First-principles data

formula	space group	theory	remark	enthalpy of formation [eV atom⁻¹]
ordered Sn0.5Ge0.5S	R-3m	DFT (LDA)	-	-0.51
ordered AgZnAl0.5Ga0.5Te3	P1	DFT-r2SCAN	-	-0.43
CoNi4Pd3	Cmmm	DFT-HSE06	-	-0.25
ordered Cd0.6Mg0.4Se0.8Te0.2	Imm2	DFT-r2SCAN	-	-0.99
ordered In0.2Ga0.2Al0.6Sb	Cm	DFT-r2SCAN	-	-0.24
CdZnPbO4	P2/m	DFT-PBEsol	-	-1.09
CoNiAs	F-43m	DFT-r2SCAN	doubtful	-0.14
MgMnCu4Zn2	P4/mmm	DFT-r2SCAN	-	-0.09
TiMoGe4	F222	DFT-PBEsol	-	-0.34
CdHg3Zn3Se7	R3m	DFT-PBEsol	-	-0.42
Sn2C11Si	R3m	DFT-r2SCAN	-	0.58
YPt2P2	P4/nmm	DFT (LDA)	-	-1.02